Calculated properties

Within DFT-PBE, AgCo₂Pd [#187] (+1.6% [11̄00] uniaxial strain, lateral dimensions fixed) is found to have an average DOS within approximately ±0.4 eV of the Fermi level of 1.138 states/eV per atom, a degree of spin polarisation around E_F of -73.64 %, a maximum local spin moment of 1.953 μB, an E(ε) − E(0) of 2.629 meV atom⁻¹ and a uniaxial stress σ (positive in tension) of 3.742 GPa. Ga₉Lu₂Sc [#164] was studied in DFT-PBE (remark: doubtful), where its average DOS within approximately ±0.4 eV of the Fermi level equals 0.404 states/eV per atom. Cs₃Cu₈Se₆ [#12] (+1% (001) biaxial strain, out-of-plane dimension fixed) was studied in DFT-PBEsol (remark: doubtful), where its average DOS within approximately ±0.4 eV of the Fermi level equals 0.238 states/eV per atom. Within DFT-PBE, S₆SnTa₃ [#193] is found to have an average DOS within approximately ±0.4 eV of the Fermi level of 0.251 states/eV per atom. CrCuGaMn [#99] (pressurized to 12 GPa) was studied in DFT-PBEsol, where its average DOS within approximately ±0.4 eV of the Fermi level equals 0.503 states/eV per atom and its maximum local spin moment equals 3.000 μB. Within DFT-PBE, pyrochlore O₇Pb₂Sb₂ (-1% [110] uniaxial strain) (remark: doubtful: the cells may differ in a second way, such as a distortion that only some of them made, so their differences needn't come from the stated change) is found to have an average DOS within approximately ±0.4 eV of the Fermi level of 0.218 states/eV per atom. GeSi₃Ti₂ [#21] (-0.75% [001] uniaxial strain) was studied in DFT-r2SCAN (remark: doubtful: the average over energy may be far from the value at the Fermi level itself, and can even change the other way), where its average DOS within approximately ±0.4 eV of the Fermi level equals 0.327 states/eV per atom. Se₅TaTe₃W₃ [#6] (-0.75% [100] uniaxial strain) was studied in PBE+D3(BJ) (remark: doubtful), where its average DOS within approximately ±0.4 eV of the Fermi level equals 0.298 states/eV per atom. Within DFT-r2SCAN, MoN₂Ru [#36] is found to have an average DOS within approximately ±0.4 eV of the Fermi level of 0.577 states/eV per atom. Within LAK, HfMoGe2 [Immm] is found to have an average DOS within approximately ±0.4 eV of the Fermi level of 0.467 states/eV per atom. Within DFT (LDA), N₃NbTaTi [#174] is found to have an average DOS within approximately ±0.4 eV of the Fermi level of 0.257 states/eV per atom. Be₁₂V [#139] ((001) biaxial strain, ε = +1%) was studied in DFT-PBEsol, where its average DOS within approximately ±0.4 eV of the Fermi level equals 0.234 states/eV per atom, its degree of spin polarisation around E_F equals 0.87 %, its maximum local spin moment equals 0.370 μB, its E(ε) − E(0) equals 1.583 meV atom⁻¹ and its avg. in-plane stress (+ = tension) equals 3.370 GPa. Within DFT-PBEsol, modified-fluorite O₂Ru is found to have an average DOS within approximately ±0.4 eV of the Fermi level of 0.487 states/eV per atom and an energy difference ΔE vs. the rutile-type polymorph of 43.80 meV atom⁻¹. Hf₂N₄NbTa [#187] (P6̄m2 ordering, 20% unlike pairs) was studied in DFT-r2SCAN, where its average DOS within approximately ±0.4 eV of the Fermi level equals 0.303 states/eV per atom and its configurational energy relative to the ordered P3m1 structure containing 20% unlike pairs equals 8.354 meV atom⁻¹. MoSiC2 [Ima2] was studied in DFT-PBE, where its average DOS within approximately ±0.4 eV of the Fermi level equals 0.487 states/eV per atom, its VRH shear modulus G equals 88.87 GPa, its VRH-averaged elastic modulus E equals 233.7 GPa, its maximum zone-centre phonon frequency ω_max of the modelled cell equals 767.3 cm⁻¹ and its total energy with respect to the R3m-ordered phase equals 59.15 meV atom⁻¹. Mn2IrCu [C2/m] (on the lattice of Mn2IrPd) was studied in r²SCAN+rVV10, where its average DOS within approximately ±0.4 eV of the Fermi level equals 0.645 states/eV per atom and its maximum local spin moment equals 3.686 μB.